r2SCAN+rVV10 run on amorphous Nb2O5, reaction Nb-O + CH3OH → Nb-OCH3 + H-O of one molecule with one Nb-O bond, at one 2.15 Å bond picked as typical, with the attacked Nb bonded to 6 O, and the leaving O to 3 Nb at angles of 118° and 131° to the bond, with the molecule beside it, before it reacts (remark: a learned potential made the glass; other bonds change too) finished: partial charge of the attacked niobium from Bader analysis = 2.87 e, net atomic charge of the leaving O from Bader analysis = -1.21 e, net atomic charge of the molecule's O from Bader analysis = -1.20 e, AIM charge on the hydrogen atom being transferred = 0.66 e